DFT results

rVV10 run on CdGe2O5 (P-1), (010) surface, 9.9 Å film finished: calculated lowest direct bandgap = 1.591 eV
r²SCAN run on ScAlInTe4 (Imma) finished: atomic volume = 31.4 Å³ per atom
DD-RSH-CAM run on strontium titanium lead oxide (Sr₂TiPbO₆) (P2₁/c), neutral O vacancy (site 3 of 3), supercell of 40 atoms finished: calculated widest band gap in the vicinity of the Fermi level = 3.210 eV, calculated ε(lowest unoccupied) − ε(highest occupied) = 3.210 eV
r²SCAN run on Co1 Ge1 Ni3 Si3 (Pmm2), Au atom occupying a Ni lattice site (10-fold site), site fraction 1/12 finished: average DOS within approximately ±0.4 eV of the Fermi level = 0.197 states/eV per atom
HSE run on MgIn2Ga2 (P4/mbm), (100) surface, 10.8 Å film (remark: doubtful: it includes the strain energy of another functional's geometry) finished: surface formation energy = 0.57 J/m^2
r2SCAN+rVV10 run on Ca3Y3AsP2S3 (Cm) finished: calculated bandgap energy = 0.76 eV
HSE run on Cu2 Ga2 S2 Se3 Zn1 (Cm) finished: calculated bandgap energy = 1.47 eV
vdW-DF-C09 run on Rh-Co-Ni compound RhCo₃Ni₂ (P3m1) finished: average DOS within approximately ±0.2 eV of the Fermi level = 1.278 states/eV per atom, degree of spin polarisation around E_F = -36.65 %, maximum atom-resolved spin moment = 1.612 μB